compound  system  functional  remark  trap level E$_{t}$(+1/0) referenced to E$_{V}$ of orthorhombic HfO$_{2}$ [eV]
O vacancy near the interface of orthorhombic HfO$_{2}$(100) on amorphous SiO$_{2}$  1.9 Å into the amorphous SiO2 from interface 1, at a site bonded to 2 Si  TASK  one site in one model; one charge is only metastable; the same calculation in HSE06 missed its lab check  -0.02